Calculated properties

NaHf2(AsO4)3 [R-3c], neutral Hf vacancy, Hf-rich by DFT-r2SCAN → defect formation energy 18.4 eV
orthorhombic Cu3NbSe2S2 [Cmm2], H at an interstitial site (H_i) by r²SCAN with HSE06 band edges → zero-phonon line (ZPL) for hole capture at q = 0 1.25 eV, E_rel (h⁺ capture at q = 0) 0.73 eV, peak photon energy emitted if hole capture by the 0 charge state is radiative 0.52 eV, emission linewidth at 300 K for hole capture by the 0 charge state 0.48 eV